Computed values

According to r2SCAN, PdPt12Sn3 (space group P4/mmm, No. 123) has a heat of formation of -0.3 eV/atom.